Calculated properties

compound & system & theory & remark & result \\
\hline
SiO2 on Si0.75Ge0.25(001) strained to Si & O atom (bonded to 2 Si at 1.63 to 1.64 Å with an angle of 132°; 2.5 Å from the defect's centre; 2.8 Å into the amorphous SiO2 from the interface) at an O vacancy (charge 0; 2.7 Å into the amorphous SiO2 from the interface) in a stack & HSE06 ΔSCF & atoms' shifts narrowly missed their lab check; one small model of the interface; the alloy is an ordered stand-in & defect-induced shift in the O 1s binding energy of the same atom -0.31 eV \\
a 4-layer stack of WSe2 in AbA CaC AbA BcB stacking & sites lettered from the bottom, anions in capitals & HSE06 on r²SCAN+rVV10 geometries & not checked against measurements & ⟨φ⟩_2 − ⟨φ⟩_1 (layer averages of the electrostatic potential at the atoms, numbered from the lowest layer) 50.6 mV; ⟨φ⟩_3 − ⟨φ⟩_2 (layer averages of the electrostatic potential at the atoms, numbered from the lowest layer) -44.3 mV; ⟨φ⟩_4 − ⟨φ⟩_3 (layer averages of the electrostatic potential at the atoms, numbered from the lowest layer) -51.6 mV \\
clean monoclinic HfO2(001) surface & etch step CF4(g) → CF3 (on 1 Hf and 1 O) + F (on 2 Hf) (CF4 breaking its C-F bond), 1.06 nm² supercell & RPBE//r²SCAN+rVV10 & not checked against measurements; the surface is metastable, as it has a lower form & activation barrier relative to the adsorbed state 1.76 eV; transition-state energy relative to the separated reactants 2.06 eV; transition-state energy relative to the final state, E_TS − E_FS 3.66 eV; effective barrier, defined as the largest rise from any state to a later state 2.06 eV \\
one H2O molecule on free-standing graphene with a divacancy whose 4 rim atoms are replaced by O & - & transition-state theory on HSE06-D3(BJ) on r²SCAN+rVV10 geometries & not checked against measurements; rough, by a factor of ten or more; no tunnelling & log10(rate/s⁻¹) for single-pore barrier crossing from the gas (p = 1 bar, T = 25 °C) -69.3; log10(rate/s⁻¹) for single-pore barrier crossing from the gas (p = 1 bar, T = 400 °C) -27.9 \\